First-principles data

[r2SCAN+rVV10] Y4CI5 in C2/m, monoclinic: CIELAB lightness L* = 54, a* = 6, b* = 9, C* = 11
[r2SCAN+rVV10] ZnIn2SnSb4 (zinc indium tin antimonide) in I-42m, tetragonal: heat of formation = -0.14 eV/atom
[r2SCAN+rVV10] tolbachite (CuCl2): electron effective mass for density of states calculations = 14 m₀, conduction band effective density of states Nc at 300 K = 1.3e+21 per cm³, CB1–CB2 separation within the CBM spin channel = 0.06 eV, hole mass = 3.9 m₀, density of states effective mass of holes = 7.6 m₀, hole effective density of states (Nv) at 300 K = 5.2e+20 per cm³
[r2SCAN meta-GGA] LiBi(BO3)2 in R-3: electron eff. mass (ab plane) = 0.85 m₀, effective mass of electrons along the crystallographic c axis = 49 m₀